Mg4TeO7 [R3, rhombohedral] | DFT-PBEsol (remark: doubtful: the cell and its end members may not have kept one structure) | mixing energy relative to MgO2 and MgTe2 in the Pa-3 structure 235.0 meV/atom